compound & space group & case & method & remark & result \\
\hline
Sc2NS & #194 & neutral N vacancy, 32 atoms per supercell, pure elements as reference & hybrid DFT (HSE06) & doubtful: it includes the strain energy of another functional's geometry & E_form 4.6 eV \\
CuGa3As2Se2 & #115 & Bi substituting for As, 1/8 substitution & AM05 & doubtful: it includes the strain energy of another functional's geometry & ΔE_sub 1.3 eV \\